We ran PBEsol on LaRuCoAs2 in I-4m2 and found that its C33 is 118.5 GPa, its C44 is 47.94 GPa, its unscreened plasma energy averaged over polarisation directions is 3.288 eV, its bare in-plane plasma frequency ωp,ab is 3.113 eV, its Drude plasma frequency for light polarized along c is 3.611 eV and its directionally averaged resistivity–mean free path product is 20.84 10⁻¹⁶ Ω m².
When CaNiCuSi2 in I-4m2 is calculated with HSE06, the C33 is 178.8 GPa, the C44 is 62.19 GPa, the Hill-averaged Poisson ratio is 0.267, the polycrystalline longitudinal sound velocity is 6.292 km/s, the polycrystalline transverse sound velocity is 3.548 km/s and the Debye temperature derived from elastic moduli is 469.3 K.
When Nb2TiSiC4 in P3m1 is calculated with PBEsol, the C33 is 187.2 GPa, the C44 is 59.10 GPa, the Hill-averaged Poisson ratio is 0.381, the polycrystalline longitudinal sound velocity is 7.073 km/s, the polycrystalline transverse sound velocity is 3.107 km/s and the Debye temperature derived from elastic moduli is 447.7 K.
We ran PBEsol on Zr3PtAl3Si2 in P-62m and found that its C33 is 213.8 GPa, its C44 is 90.10 GPa, its Hill-averaged Poisson ratio is 0.335, its polycrystalline longitudinal sound velocity is 5.605 km/s, its polycrystalline transverse sound velocity is 2.792 km/s and its Debye temperature derived from elastic moduli is 364.5 K.
We ran PBEsol on TiNiSi in P4/nmm and found that its C33 is 349.3 GPa, its C44 is 89.22 GPa, its unscreened plasma energy averaged over polarisation directions is 2.366 eV, its bare in-plane plasma frequency ωp,ab is 2.344 eV, its Drude plasma frequency for light polarized along c is 2.408 eV and its directionally averaged resistivity–mean free path product is 22.29 10⁻¹⁶ Ω m².
We ran PBEsol on PdPtAgAl in I4/mmm and found that its C33 is 218.2 GPa, its C44 is 80.47 GPa, its Hill-averaged Poisson ratio is 0.338, its polycrystalline longitudinal sound velocity is 4.587 km/s, its polycrystalline transverse sound velocity is 2.269 km/s and its Debye temperature derived from elastic moduli is 308.6 K.
When KGaAsH in P3m1 is calculated with PBEsol, the C33 is 35.54 GPa, the C44 is 21.24 GPa, the Hill-averaged Poisson ratio is 0.226, the polycrystalline longitudinal sound velocity is 4.188 km/s, the polycrystalline transverse sound velocity is 2.493 km/s and the Debye temperature derived from elastic moduli is 298.6 K.
When Nb2TaMo3 in P4mm is calculated with HSE06, the C33 is 374.2 GPa, the C44 is 55.70 GPa, the Hill-averaged Poisson ratio is 0.346, the polycrystalline longitudinal sound velocity is 5.575 km/s, the polycrystalline transverse sound velocity is 2.708 km/s and the Debye temperature derived from elastic moduli is 355.6 K.
When TaWMo2N4 in P-3m1 is calculated with PBEsol, the C33 is 801.1 GPa, the C44 is 235.6 GPa, the Hill-averaged Poisson ratio is 0.248, the polycrystalline longitudinal sound velocity is 7.377 km/s, the polycrystalline transverse sound velocity is 4.271 km/s and the Debye temperature derived from elastic moduli is 654.2 K.
When BaLaCu2As2 in P-3m1 is calculated with PBEsol, the C33 is 114.0 GPa, the C44 is 40.94 GPa, the unscreened plasma energy averaged over polarisation directions is 2.566 eV, the bare in-plane plasma frequency ωp,ab is 3.068 eV, the directionally averaged resistivity–mean free path product is 22.74 10⁻¹⁶ Ω m² and the ρλ perpendicular to the c-axis is 16.22 10⁻¹⁶ Ω m².
When LiSr2AgSb2 in P-6m2 is calculated with BEEF-vdW, the C33 is 45.89 GPa, the C44 is 23.38 GPa, the Hill-averaged Poisson ratio is 0.207, the polycrystalline longitudinal sound velocity is 3.707 km/s, the polycrystalline transverse sound velocity is 2.254 km/s and the Debye temperature derived from elastic moduli is 240.5 K.
When BaAuSi2Ge in I4mm is calculated with PBEsol, the C33 is 127.2 GPa, the C44 is 56.61 GPa, the unscreened plasma energy averaged over polarisation directions is 4.925 eV, the bare in-plane plasma frequency ωp,ab is 5.809 eV, the Drude plasma frequency for light polarized along c is 2.297 eV and the directionally averaged resistivity–mean free path product is 18.99 10⁻¹⁶ Ω m².
We ran PBEsol on NaLiCdTiO4 in I-4 and found that its C33 is 64.37 GPa, its C44 is 40.31 GPa, its highest Gamma-point phonon wavenumber of the calculated cell is 723.4 cm⁻¹, its Hill-averaged Poisson ratio is 0.341, its polycrystalline longitudinal sound velocity is 4.970 km/s and its polycrystalline transverse sound velocity is 2.440 km/s.
When GaVO4 (gallium vanadate) in I-4 is calculated with GAM, the C33 is 38.19 GPa, the C44 is 5.52 GPa and the Hill-averaged Poisson ratio is 0.147.
When Ir3Ge in I4/mcm is calculated with PBEsol, the C33 is 499.4 GPa, the C44 is 112.5 GPa, the highest Gamma-point phonon wavenumber of the calculated cell is 292.2 cm⁻¹, the Hill-averaged Poisson ratio is 0.324, the polycrystalline longitudinal sound velocity is 5.005 km/s and the polycrystalline transverse sound velocity is 2.555 km/s.
When TaW6 in R-3m is calculated with HSE06, the C33 is 500.5 GPa, the C44 is 172.0 GPa, the Hill-averaged Poisson ratio is 0.285, the polycrystalline longitudinal sound velocity is 5.244 km/s, the polycrystalline transverse sound velocity is 2.875 km/s and the Debye temperature derived from elastic moduli is 378.1 K.
We ran HSE06 on Ti3Ir2Pt in P4/mmm and found that its C33 is 388.3 GPa, its C44 is 88.44 GPa, its Hill-averaged Poisson ratio is 0.327, its polycrystalline longitudinal sound velocity is 5.226 km/s, its polycrystalline transverse sound velocity is 2.653 km/s and its Debye temperature derived from elastic moduli is 359.5 K.
We ran PBEsol on ordered K2S0.5Se0.5 in P4/mmm and found that its C33 is 34.11 GPa, its C44 is 8.46 GPa, its Hill-averaged Poisson ratio is 0.290, its polycrystalline longitudinal sound velocity is 3.846 km/s, its polycrystalline transverse sound velocity is 2.091 km/s and its Debye temperature derived from elastic moduli is 213.5 K.
When Hf4AuN2S in P-6m2 is calculated with PBEsol, the C33 is 346.9 GPa, the C44 is 119.4 GPa, the Hill-averaged Poisson ratio is 0.281, the polycrystalline longitudinal sound velocity is 4.958 km/s, the polycrystalline transverse sound velocity is 2.736 km/s and the Debye temperature derived from elastic moduli is 370.2 K.
We ran PBEsol on WRh4 in I4/m and found that its C33 is 448.4 GPa, its C44 is 202.1 GPa, its Hill-averaged Poisson ratio is 0.283, its polycrystalline longitudinal sound velocity is 6.013 km/s, its polycrystalline transverse sound velocity is 3.308 km/s and its Debye temperature derived from elastic moduli is 456.9 K.
We ran PBEsol on LiHg2TlS4 in I-42m and found that its C33 is 58.26 GPa, its C44 is 22.32 GPa, its Hill-averaged Poisson ratio is 0.357, its polycrystalline longitudinal sound velocity is 3.189 km/s, its polycrystalline transverse sound velocity is 1.505 km/s and its Debye temperature derived from elastic moduli is 174.0 K.
We ran PBEsol on LaIrSiN in P4/nmm and found that its C33 is 353.1 GPa, its C44 is 83.11 GPa, its Hill-averaged Poisson ratio is 0.279, its polycrystalline longitudinal sound velocity is 5.573 km/s, its polycrystalline transverse sound velocity is 3.083 km/s and its Debye temperature derived from elastic moduli is 403.6 K.
We ran PBEsol on NiAl4Pb in P4/mmm and found that its C33 is 50.94 GPa, its C44 is 8.12 GPa, its Hill-averaged Poisson ratio is 0.386, its polycrystalline longitudinal sound velocity is 3.879 km/s, its polycrystalline transverse sound velocity is 1.673 km/s and its Debye temperature derived from elastic moduli is 210.5 K.
We ran HSE06 on CdYAl in P63/mmc and found that its C33 is 89.59 GPa, its C44 is 55.81 GPa, its Hill-averaged Poisson ratio is 0.200, its polycrystalline longitudinal sound velocity is 4.956 km/s, its polycrystalline transverse sound velocity is 3.034 km/s and its Debye temperature derived from elastic moduli is 350.4 K.